Calculated properties

Calculations on Y3N2S (P-3m1, no. 164) with r²SCAN yield a formation energy per atom of -2.06 eV per atom.

With r²SCAN, we obtain for Sc2Zr2N3 (C2/m, no. 12) an elastic constant C11 of 324 GPa, an elastic constant C12 of 80.7 GPa, an elastic constant C13 of 117 GPa, an elastic constant C22 of 341 GPa, an elastic constant C23 of 93.8 GPa and an elastic constant C33 of 375 GPa.

Calculations on (NH4)2SnCl6 (Fm-3m) with r2SCAN+rVV10 yield a principal EFG component V_zz at the Cl site of 15.9 ×10²¹ V/m², a Cl-site field-gradient asymmetry parameter of 0.00, an unsigned quadrupole coupling constant (QCC) of Cl of 31.4 MHz and a Cl NQR frequency ν_NQR (highest line) of 15.7 MHz.

With r²SCAN, we obtain for La2Mg4CuAg (Amm2, no. 38) a La 5d orbital occupancy per atom of 2.8, an occupied La 5d band centre relative to E_F of -1.60 eV, a La 4f orbital occupancy per atom of 0.1, an occupied La 4f band centre relative to E_F of -1.19 eV, a Cu 3d orbital occupancy per atom of 9.8 and an occupied Cu 3d band centre relative to E_F of -3.20 eV.

With r²SCAN, we obtain for Co3In2Ge2 (C2/m) a formation energy per atom of 0.08 eV per atom.

Calculations on La4Ge3 (I-43d) with r²SCAN yield a La-5d N(E_F) per eV per La atom of 0.033, a La-4f N(E_F) per eV per La atom of 0.003, a Ge-4s N(E_F) per eV per Ge atom of 0.001 and a Ge-4p N(E_F) per eV per Ge atom of 0.009.

With r²SCAN, we obtain for Cr4GaAlC2 (P-6m2, no. 187) a shortest Cr–C bond length of 1.98 Å, a shortest Cr–Ga bond length of 2.65 Å and a shortest Cr–Al bond length of 2.67 Å.

With r²SCAN, we obtain for Sr2Zn15Al2 (R-3m, no. 166) a bare conduction-electron plasma energy E_p of 4.27 eV, a lowest unscreened intraband plasma energy over electric-field directions of 4.17 eV, a lowest plasmon energy of 12.13 eV, a plasmonic figure of merit −ε′/ε″ at 633 nm of 0.26, a solar energy absorption of an opaque layer of 28 % and a T_lum (film thickness 10 nm) of 10 %.

Calculations on LaSc2Pd2 (I4/mmm, no. 139) with r²SCAN yield a ρλ along the worst axis of 14.8 ×10⁻¹⁶ Ω m².

With r²SCAN, we obtain for Pb2CuPuS5 (Cmc21, no. 36) a Pb 6s orbital occupancy per atom of 1.9, an occupied Pb 6s band centre relative to E_F of -7.02 eV, a Pb 6p orbital occupancy per atom of 1.4, a Cu 3d orbital occupancy per atom of 9.5, an occupied Cu 3d band centre relative to E_F of -2.42 eV and a Pu 6d orbital occupancy per atom of 2.5.

Calculations on ReOs3 (P63/mmc) with r²SCAN yield a Re-5d N(E_F) per eV per Re atom of 0.38 and an Os-5d N(E_F) per eV per Os atom of 0.53.

Calculations on LiTl4Pa3Se8 (R-3m, no. 166) with r2SCAN+rVV10 yield a net spin moment of 0.00 μB/atom.

With r²SCAN, we obtain for Sb2(HPO3)3 (P-1, no. 2) a conduction-band effective mass at 4° from the a axis of 1.3 mₑ, an electron effective mass at 21° from the b axis of 3.6 mₑ and an electron mass 4° off the ab-plane normal of 6.8 mₑ.

With r²SCAN, we obtain for Zr8Co2Pd (C2/m, no. 12) a ρλ along the worst axis of 26.9 ×10⁻¹⁶ Ω m².

Calculations on Ca2Au4ZnGa3 (P-4m2, no. 115) with r²SCAN yield a Ca-3d N(E_F) per eV per Ca atom of 0.50, an Au-5d N(E_F) per eV per Au atom of 0.10, a Zn-3d N(E_F) per eV per Zn atom of 0.008, a Ga-4s N(E_F) per eV per Ga atom of 0.051 and a Ga-4p N(E_F) per eV per Ga atom of 0.64.

Calculations on C10H16Cl4Se (C2/c) with r2SCAN+rVV10 yield a ΔE(VB1–VB2) of 0.06 eV.